Calculated properties

| Formula | Space group | Method | Energy of formation [eV per atom] |
|---|---|---|---|
| La2NPSe4 | P21, no. 4 | r2SCAN+rVV10 | -1.52 |